Simulation summary

1. infinite-layer LaNiO2, -1% biaxial strain in the (100) plane: HSE06 (remark: doubtful) atomic volume 13.0 Å³ per atom
2. Ca3GaO in Pm-3m, +0.8% biaxial strain in the (001) plane: r2SCAN+rVV10 near-Fermi-level density of states (DOS, window half-width ≈ 0.2 eV) 0.652 states/eV per atom
3. InSe3 in P1: HSE06+D3(BJ) electron effective mass 0.26 m₀
4. AsTe2 in C2/m: r2SCAN (remark: without LO-TO splitting) maximum zone-center phonon frequency (no LO-TO splitting) 212 1/cm